TlYGeCl6 (P312) | r²SCAN+rVV10 | elastic tensor component C11: 36.5 GPa | elastic tensor component C12: 27.8 GPa | elastic tensor component C13: 14.7 GPa | elastic tensor component C33: 16.7 GPa | elastic tensor component C44: 8.3 GPa | elastic tensor component C15: 3.9 GPa
SrMn(SO₄)₂ (R3̄) | HSE06 | calculated band gap Eg: 6.28 eV
RbTlBiBr6 (P312) | r²SCAN+rVV10 | abs(m_spin) on Tl (SOC): 0.27 μ_B
Y₂NiAu₃Ga₄ (P4̄m2) | r2SCAN | volume-normalised absorption cross-section of a small spherical particle in water over 400–700 nm: 21 μm²/μm³ | volume-normalised absorption cross-section of a small spherical particle in water over 700–1350 nm: 6.0 μm²/μm³